When MgO2Zn in Cm, monoclinic is calculated with PBE, the E − E(C2/m ordering) is 0.501 meV atom⁻¹.